{"compound": "ordered Cd₀.₆Zn₀.₄S₀.₈Te₀.₂", "space_group": "R3m", "method": "HISS", "mean electron effective mass [m_e]": 0.19}
{"compound": "ordered AlP₀.₄As₀.₆", "space_group": "R3m", "method": "GGA-PBEsol", "hole mass (harmonic mean over directions) [m_e]": 0.289, "shear modulus (Hill average) [GPa]": 41.91, "Young's modulus (Hill average) [GPa]": 106.6, "elastic constant C11 [GPa]": 141.8, "elastic constant C12 [GPa]": 50.12}
{"compound": "ordered Ge₁.₅Si₁.₅C", "space_group": "Pmm2", "system": "at 1.5 GPa", "method": "GGA-PBEsol", "density of states within about 0.2 eV of the Fermi level [states/eV per atom]": 0.075}
{"compound": "wurtzite BN", "system": "+2.4% uniaxial strain along [11-20], other dimensions held", "method": "DD-r2SCANH", "calculated band gap [eV]": 7.34, "measured": "unstrained BN (phase not stated): band gap = 6.4 eV (300 K, indirect)"}
{"compound": "ordered Mg₀.₇₅Cd₀.₂₅O", "space_group": "R-3m", "system": "on the lattice of Mg3ZnO4", "method": "TASK", "calculated band gap [eV]": 4.18}
{"compound": "Sr2MnO2F2", "space_group": "I4/mmm", "system": "on the lattice of Sr2CuO2F2", "method": "GGA-PBEsol", "density of states within about 0.2 eV of the Fermi level [states/eV per atom]": 0.353, "spin polarisation near the Fermi level [%]": -70.13, "largest spin moment on one atom [μB]": 2.883}
{"compound": "Sb₄Se₃", "space_group": "R-3m", "system": "+2% uniaxial strain along [1-100], other dimensions held", "method": "r2SCAN+D3(BJ)", "mean distance to the nearest neighbour [Å]": 2.857, "shortest distance from Se to its first shell of neighbours [Å]": 2.815, "longest distance from Se to its first shell of neighbours [Å]": 3.013}
{"compound": "ordered HfRhAs₀.₅P₀.₅", "space_group": "P-4m2", "method": "r²SCAN", "hole mass (harmonic mean over directions) [m_e]": 0.273}
{"compound": "Cs₂H₂FCl₃", "space_group": "Fmm2", "system": "-2.4% uniaxial strain along [100]", "method": "HSE06+BSE", "binding energy of the lowest direct exciton [eV]": 1.009, "energy of the lowest bright exciton [eV]": 5.214, "refractive index at 589 nm with excitons": 1.690}
{"compound": "B2 RhAl", "space_group": "Pm-3m", "system": "+2% uniaxial strain along [110], other dimensions held", "method": "r2SCAN+D3(BJ)", "density of states within about 0.2 eV of the Fermi level [states/eV per atom]": 0.274, "mean Fermi velocity [10⁵ m/s]": 5.687, "energy relative to the unstrained cell [meV/atom]": 6.003, "uniaxial stress, positive in tension [GPa]": 7.245}
{"compound": "BaAgBiTe₃", "space_group": "P2₁/m", "method": "LDA", "remark": "doubtful", "hole mass (harmonic mean over directions) [m_e]": 0.961}
{"compound": "Ba₂ZnO₂ClBr", "space_group": "I4mm", "method": "r2SCAN+D3(BJ)-ATM", "formation energy [eV/atom]": -2.53}
{"compound": "SrRu2Ge2", "space_group": "I4/mmm", "method": "HSE06", "calculated band gap [eV]": 0.00}
{"compound": "VMo₂CrO₆", "space_group": "R3", "system": "at 8 GPa", "method": "rMS-RPBEl", "volume [Å³/atom]": 9.7}
{"compound": "Ni₄AuSn₃", "space_group": "P4/mmm", "method": "SevenNet-l3i5 (machine-learned potential)", "elastic constant C11 [GPa]": 130.8, "elastic constant C12 [GPa]": 99.26, "elastic constant C13 [GPa]": 109.9, "elastic constant C33 [GPa]": 133.1, "elastic constant C44 [GPa]": 13.19}
{"compound": "Cs2PdH4", "space_group": "P42/mnm", "system": "+3.6% uniaxial strain along [001], other dimensions held", "method": "GGA-PBEsol", "remark": "without LO-TO splitting", "highest zone-center phonon frequency [cm-1]": 1860}
{"compound": "ZnHg3S4", "space_group": "Amm2", "system": "on the lattice of ZnHg3Se4", "method": "r²SCAN", "mean distance to the nearest neighbour [Å]": 2.555, "mean distance from the S site to its 4 nearest neighbours [Å]": 2.628}
{"compound": "Au₂Cu", "space_group": "P-1", "method": "GGA-PBEsol", "lattice constant a [Å]": 2.859, "lattice constant b [Å]": 2.863, "lattice constant c [Å]": 5.901, "density [g/cm³]": 16.72, "mean distance to the nearest neighbour [Å]": 2.650, "mean distance from Cu to its 12 nearest neighbours [Å]": 2.726}
{"compound": "ordered Cd₀.₄Mg₀.₆S₀.₄Te₀.₆", "space_group": "R3m", "system": "-1% biaxial strain in the (0001) plane", "method": "HSE06", "lowest optical phonon at the zone centre (negative if imaginary) [cm⁻¹]": 23.99}
{"compound": "Zr₂Nb", "space_group": "I4/mmm", "system": "on the lattice of Ta2Nb", "method": "LAK", "density of states within about 0.2 eV of the Fermi level [states/eV per atom]": 1.463, "mean Fermi velocity [10⁵ m/s]": 3.904}
{"compound": "ordered SnSe₁.₅Te₀.₅", "space_group": "P3m1", "method": "HSE06+D3(BJ)", "lowest optical phonon at the zone centre (negative if imaginary) [cm⁻¹]": 28.61}
{"compound": "Zr₃WN₄", "space_group": "Pmm2", "method": "GGA-PBEsol", "density of states within about 0.2 eV of the Fermi level [states/eV per atom]": 0.388, "shear modulus (Hill average) [GPa]": 162.2, "Young's modulus (Hill average) [GPa]": 410.9, "Poisson's ratio (Hill average)": 0.266, "longitudinal speed of sound in a polycrystal [km/s]": 7.314, "transverse speed of sound in a polycrystal [km/s]": 4.128}
{"compound": "VCo", "space_group": "Pm-3m", "method": "optB86b-vdW", "remark": "without LO-TO splitting", "highest zone-center phonon frequency [cm-1]": 199}
{"compound": "KMg2Cd2P3", "space_group": "R-3m", "method": "SCAN+rVV10", "formation energy [eV/atom]": -0.54}